{"formula": "TiN(001)/HfO2(010)/TiN(001) heterostructure with HfO2 in the monoclinic phase", "case": "Hf atom (bonded to 6 O at 2.14 to 2.48 Å and 1 Hf at 3.08 Å; 2.1 Å from the defect's centre; 3.1 Å into the monoclinic HfO2(010) from the electrode's outer plane) at an O vacancy (4.4 Å into the monoclinic HfO2(010) from the electrode's outer plane) in a stack", "xc": "PBEsol ΔSCF on r2SCAN geometries", "remark": "atoms' shifts narrowly missed their lab check; one small model of the interface; the stack has a lower, rebuilt form; the frozen core made Hf's shifts 21% too large in test molecules", "ΔBE (Hf 4f, same atom, with defect minus without) [eV]": -0.47, "initial-state part of the defect-induced Hf 4f BE shift (same atom, with vs. without the defect) [eV]": -0.26, "final-state (screening) contribution to the Hf 4f binding energy shift relative to the same atom in the defect-free structure [eV]": -0.21}
{"formula": "HfO2 on Si(001)", "case": "Hf atom (bonded to 5 O at 1.99 to 2.08 Å and 1 Cl at 2.73 Å; bonded to the added Cl; 2.5 Å into the amorphous HfO2 from the interface) at a Si dangling bond (backed by three Si) with added Cl (charge 0; at the interface) in a stack", "xc": "PBEsol ΔSCF on HSE06 geometries", "remark": "atoms' shifts narrowly missed their lab check; one small model of the interface; without the defect, a final state kept from drawing electrons into an empty level; a final state kept from drawing electrons into an empty level; the frozen core made Hf's shifts 21% too large in test molecules", "ΔBE (Hf 4f, same atom, with defect minus without) [eV]": -0.18, "initial-state part of the defect-induced Hf 4f BE shift (same atom, with vs. without the defect) [eV]": -0.23, "final-state (screening) contribution to the Hf 4f binding energy shift relative to the same atom in the defect-free structure [eV]": 0.05}
{"formula": "m-HfO2(001) on a-SiO2", "case": "Hf atom (bonded to 6 O at 2.03 to 2.15 Å; 2.3 Å from the defect's centre; 6.2 Å into the monoclinic HfO2 from the other interface) at an O vacancy (charge +2; 5.9 Å into the monoclinic HfO2 from the interface) in a stack", "xc": "HSE06 ΔSCF", "remark": "atoms' shifts narrowly missed their lab check; one small model of the interface; the frozen core made Hf's shifts 21% too large in test molecules", "Hf 4f core-level shift relative to the mean binding energy inside the defect-free monoclinic HfO2 [eV]": 0.51}
{"formula": "a-HfO2/a-InGaZnO4 stack", "case": "Hf atom (bonded to 6 O at 2.01 to 2.23 Å; 2.3 Å from the defect's centre; 0.4 Å into the amorphous HfO2 from the interface) at an O vacancy (charge 0; 0.9 Å into the amorphous InGaZnO4 from the interface) in a stack", "xc": "PBEsol ΔSCF on HSE06 geometries", "remark": "atoms' shifts narrowly missed their lab check; one small model of the interface; the frozen core made Hf's shifts 21% too large in test molecules", "ΔBE (Hf 4f, same atom, with defect minus without) [eV]": -0.18, "initial-state part of the defect-induced Hf 4f BE shift (same atom, with vs. without the defect) [eV]": -0.03, "final-state (screening) contribution to the Hf 4f binding energy shift relative to the same atom in the defect-free structure [eV]": -0.15}